Simulation summary

LDA predicts that CaRhZn in Pnma, orthorhombic has a density of states within about 0.4 eV of the Fermi level of 0.433 states/eV per atom.
r²SCAN+D3(BJ) gives Vac(Bi)[0] in YCu2Bi2Te2O4 in I4/mmm, tetragonal (33-atom host supercell) a density of states within about 0.4 eV of the Fermi level of 0.367 states/eV per atom.
rev-vdW-DF2 gives TaPt9Cu2 in P4/mmm, tetragonal a density of states within about 0.4 eV of the Fermi level of 0.878 states/eV per atom.
r2SCAN predicts that HfTi3Zn8 in P3m1, trigonal has a density of states within about 0.4 eV of the Fermi level of 0.435 states/eV per atom, a spin polarisation near the Fermi level of -5.96 % and a largest spin moment on one atom of 1.427 μB.
r²SCAN+SOC predicts that Bi(Sb) (4-fold site) in BaPdAgSb2 in Cmme, orthorhombic (1 in every 12 substituted) has a density of states within about 0.4 eV of the Fermi level of 0.366 states/eV per atom.
r2SCAN gives P(N) in Hf6NO in P-31c, trigonal (1 in every 4 substituted) a density of states within about 0.4 eV of the Fermi level of 0.505 states/eV per atom.
PBEsol predicts that Au2AgSn in P4/mmm, tetragonal has a density of states within about 0.4 eV of the Fermi level of 0.289 states/eV per atom.
PBEsol gives Vac(Hf)[0] in Mg3HfPd4 in I4/mmm, tetragonal (32-atom host supercell) a density of states within about 0.4 eV of the Fermi level of 0.485 states/eV per atom.
r2SCAN predicts that Pd(Ir) in Cu3Au-type VIr3 (1 in every 24 substituted) has a density of states within about 0.4 eV of the Fermi level of 0.609 states/eV per atom.
PBEsol predicts that MnFe3Co3 in Fmm2, orthorhombic has a density of states within about 0.4 eV of the Fermi level of 1.192 states/eV per atom, a spin polarisation near the Fermi level of -20.49 % and a largest spin moment on one atom of 2.551 μB.
HLE17 predicts that F(B) in Ta3B2 in P4/mbm, tetragonal (1 in every 12 substituted) has a density of states within about 0.4 eV of the Fermi level of 0.313 states/eV per atom.
r²SCAN+D3(BJ)-ATM gives B(i)[0] in SrZn2In in R3m, rhombohedral (32-atom host supercell) a density of states within about 0.4 eV of the Fermi level of 0.432 states/eV per atom.
PBEsol gives Ge substituting for Al (4-fold site) in Y2Cu4GaAl3 in C222 (1 in 9) a density of states within about 0.4 eV of the Fermi level of 0.468 states/eV per atom.
r²SCAN+rVV10 gives Va(Au)[0] in VAu in P4/nmm, tetragonal (32-atom host supercell) a density of states within about 0.4 eV of the Fermi level of 1.047 states/eV per atom.
HSE06+D3(BJ) gives Sb(S) (site 2 of 3) in Ta3MoS6Se2 in Imm2, orthorhombic (1 in every 12 substituted) a density of states within about 0.4 eV of the Fermi level of 0.361 states/eV per atom.
r2SCAN gives Vac(Cu)[0] (next to 10 Cu and 2 Pt) in PtCu8 in I4/mmm, tetragonal (27-atom host supercell) a density of states within about 0.4 eV of the Fermi level of 0.315 states/eV per atom.
rVV10 predicts that Nb(Ta) (site 1 of 2) in 4Hb-TaS2 (1 in every 12 substituted) has a density of states within about 0.4 eV of the Fermi level of 0.552 states/eV per atom.
r²SCAN+rVV10 predicts that Fe(Co) (9-fold site) in Co5Sn7 in I4mm, tetragonal (1 in every 15 substituted) has a density of states within about 0.4 eV of the Fermi level of 0.592 states/eV per atom.
r2SCAN predicts that Sc4Ni4Ga3Si in P2/m, monoclinic has a density of states within about 0.4 eV of the Fermi level of 0.652 states/eV per atom and an energy of mixing from ScNiGa and ScNiSi in the Imma structure of 0.539 meV/atom.
HSE06 predicts that Cd substituting for Nb (7-fold site) in Nb3B4 in C2/m (1 in 15) has a density of states within about 0.4 eV of the Fermi level of 0.208 states/eV per atom.
rev-vdW-DF2 gives V2NbTa2C5 in R-3m (remark: doubtful: the cells may differ in a second way, such as a distortion that only some of them made, so their differences needn't come from the stated change) a density of states within about 0.4 eV of the Fermi level of 0.426 states/eV per atom.
HSE06 gives Vac(O)[0] (site 2 of 2) in Ba2LaFe3O9 in P-3m1, trigonal (45-atom host supercell) a density of states within about 0.4 eV of the Fermi level of 0.056 states/eV per atom, a spin polarisation near the Fermi level of 99.99 %, a net spin moment of the cell of 41 μB and a largest spin moment on one atom of 4.054 μB.
MVS gives Vac(Ni)[0] in NiAg2Al3 in P-6m2, hexagonal (24-atom host supercell) a density of states within about 0.4 eV of the Fermi level of 0.267 states/eV per atom.
SOGGA predicts that Fe(Co) (site 1 of 4) in Co3Pd2 in P-6m2, hexagonal (doped with 16.7% iron) has a density of states within about 0.4 eV of the Fermi level of 1.114 states/eV per atom, a spin polarisation near the Fermi level of -56.99 %, a net spin moment of the cell of 12.61 μB and a largest spin moment on one atom of 2.705 μB.
HSE12s predicts that Vac(Si)[0] (site 5 of 5) in TiCo2NiSi5 in P3m1, trigonal (36-atom host supercell) has a density of states within about 0.4 eV of the Fermi level of 0.258 states/eV per atom.
PBEsol predicts that C substituting for N in Fe3PtN in Pm-3m (12.5% C) has a density of states within about 0.4 eV of the Fermi level of 0.873 states/eV per atom, a spin polarisation near the Fermi level of -51.40 %, a net spin moment of the cell of 63.55 μB and a largest spin moment on one atom of 2.315 μB.
PBEsol predicts that a neutral C interstitial in Ca2In8Ga in P4/mmm (33-atom cell) (remark: doubtful: it relaxed to a cell whose proportions differ from the given one's by over 8%) has a density of states within about 0.4 eV of the Fermi level of 0.439 states/eV per atom.
PBEsol gives Vac(Ba)[0] (9-fold site) in Ba8Pt5 in Amm2, orthorhombic (26-atom host supercell) a density of states within about 0.4 eV of the Fermi level of 0.580 states/eV per atom.
r2SCAN gives Y4IrSi7 in Cmcm, orthorhombic (distant pair) (remark: doubtful) a density of states within about 0.4 eV of the Fermi level of 0.324 states/eV per atom.
LDA predicts that Fe3Pd4Ni in C2/m, monoclinic has a density of states within about 0.4 eV of the Fermi level of 0.900 states/eV per atom, a spin polarisation near the Fermi level of -58.89 % and a largest spin moment on one atom of 3.034 μB.
vdW-DF3-opt2 predicts that F(C) in MAX-phase Ti2GaC (1 in every 8 substituted) has a density of states within about 0.4 eV of the Fermi level of 0.432 states/eV per atom.
PBEsol predicts that Pt(Ni) in PdNi2 in Immm, orthorhombic (doped with 10% platinum) has a density of states within about 0.4 eV of the Fermi level of 1.486 states/eV per atom, a spin polarisation near the Fermi level of -58.52 %, a net spin moment of the cell of 8.25 μB and a largest spin moment on one atom of 0.761 μB.